| compound | case | functional | remark | O 1s XPS binding energy shift (initial-state approximation) referenced to the mean of all O sites in the defect-free film [eV] | defect-induced initial-state shift in the O 1s binding energy of the same atom [eV] |
|---|---|---|---|---|---|
| a-InGaZnO₄ at a low density of 5.53 g/cm³ | O atom (bonded to 2 In, 1 Ga and 1 Zn; 2.98 Å from the defect) at an O vacancy holding two H (charge 0; as two H on metals; the missing O was bonded to 2 In and 2 Zn; nearest metals In at 2.0 Å, Zn at 2.2 Å, In at 2.3 Å, Zn at 2.5 Å and Zn at 3.5 Å) | r2SCAN meta-GGA | not checked against measurements; a learned potential made the glass; with the core hole its sign may differ | 0.62 | 0.22 |